DFT results

We ran r²SCAN on a Ga atom (bonded to 4 O; to 5 O without the defect; 2.49 Å from the defect) at interstitial H (charge +1; as a hydroxyl; nearest metals Ga at 2.3 Å, Ga at 2.5 Å, Ga at 2.5 Å, Ga at 2.9 Å and Zn at 3.0 Å) in a-In–Ga–Zn–O with cation ratio In:Ga:Zn = 2:3:1 (remark: such values missed their lab check; a learned potential made the glass; includes a lasting rearrangement of the glass) and found that its ⁷¹Ga NMR quadrupolar coupling parameter C_Q is 13.9 MHz and its quadrupolar asymmetry parameter ηQ is 0.82. When a Ga atom (bonded to 4 O; 1.75 Å from the defect) at an O vacancy (charge +2; the missing O was bonded to 3 Ga; nearest metals Ga at 1.8 Å, Ga at 2.1 Å, Ga at 2.4 Å, Ga at 2.8 Å and Ga at 3.3 Å) in amorphous Ga2O3 is calculated with HSE06 on r²SCAN geometries (remark: such values missed their lab check; a learned potential made the glass; the structure isn't a minimum in HSE06; includes a lasting rearrangement of the glass), the ⁷¹Ga NMR quadrupolar coupling parameter C_Q is 20.9 MHz. We ran LAK on r²SCAN geometries on a Ga atom (bonded to 4 O; 3.39 Å from the defect) at an O vacancy (charge +2; the missing O was bonded to 2 Ga and 1 Zn; nearest metals Ga at 1.9 Å, Ga at 2.1 Å, Zn at 2.5 Å, Ga at 3.4 Å and Ga at 3.5 Å) in a-GaZnO (Ga:Zn = 2:1) (remark: such values missed their lab check; a learned potential made the glass) and found that its ⁷¹Ga NMR quadrupolar coupling parameter C_Q is 25.3 MHz. We ran r²SCAN with semicore states on a Ga atom (bonded to 4 O at 1.84 to 1.96 Å) in a-GaZnO (Ga:Zn = 5:1) (defect-free quenched configuration #4) (remark: such values missed their lab check; a learned potential made the glass) and found that its ⁷¹Ga NMR quadrupolar coupling parameter C_Q is 33.8 MHz. When a Ga atom (bonded to 4 O; 3.53 Å from the defect) at an O vacancy with two H 4.0 and 5.8 Å away (charge +2; as one H on metal and a hydroxyl; the missing O was bonded to 3 Ga; the metals nearest to the vacant site are Ga at 2.1 Å, Ga at 2.2 Å, Ga at 2.6 Å, Ga at 2.8 Å and Ga at 3.0 Å) in amorphous In-Ga oxide (In:Ga = 1:5) is calculated with r²SCAN (remark: such values missed their lab check; a learned potential made the glass; includes a lasting rearrangement of the glass; the sign means little, as η is near 1), the ⁷¹Ga NMR quadrupolar coupling parameter C_Q is 20.1 MHz and the quadrupolar asymmetry parameter ηQ is 0.97.